Calculated properties

## 4H-SiC, cadmium substituting for carbon, polytype 4H, site C(h), charge state 0, 2 unpaired e⁻, defect conc. 1E20/cm³, avg. over directions
r2SCAN + T-matrix and Boltzmann transport results
remark: this method missed its lab check; leaves out scattering by the defect's spin or reorientation
reduction in lattice thermal conductivity at 300 K: 72 %
defect-induced thermal resistivity at 300 K: 6.1 m K/kW

## ZnInGaO4 [R3m], Ag on Ga's site, ordered model, neutral, 1e20 defects/cm³, averaged over directions
r2SCAN + T-matrix and Boltzmann transport results
remark: this method missed its lab check; the real, disordered material conducts heat much less well; probably a little high, from the phonon mesh
reduction in lattice thermal conductivity at 300 K: 21 %
defect-induced thermal resistivity at 300 K: 11 m K/kW